Q: What does RPA@r2SCAN give for HfTa (#221)?
A: The ΔE$_{mix}$ vs. Im$\bar{3}$m Ta and Im$\bar{3}$m Hf is 97.09 meV per atom.